Simulation summary

With r²SCAN with independent particles and G0W0's gap, at 589 nm, we obtain for KMoAsO6 (space group P312) (gap: G0W0, wavelength: 589, thickness: 500) a refractive index at 589 nm, if that lies below the direct gap of 2.03 and a birefringence at 589 nm, if that lies below the direct gap of 0.213.
Calculations on Li8AlN (space group P3m1, no. 156) (wavelength: 800, thickness: 10) with r²SCAN, for the best-conducting or the mean polarisation yield an energy of the lowest plasmon for the best-conducting or the mean polarisation of 4.89 eV.